Formula, System, Method, Remark, "Al 2p core-electron binding energy (CEBE) from the Fermi level, with one-line calibration to experiment [eV]"
"metal-insulator-metal stack (monoclinic HfO2(001), Ti3AlC(001) electrodes)", "added Al atom (bonded to 1 O at 1.82 Å, 1 C at 2.07 Å and 2 Al at 2.74 to 2.78 Å; in the electrode's outer plane) at Al on Ti's site (in the electrode's outer plane) in a stack", PBEsol ΔSCF on r2SCAN geometries, atoms' shifts narrowly missed their lab check; one small model of the interface; the stack's own moments are left out, 73.50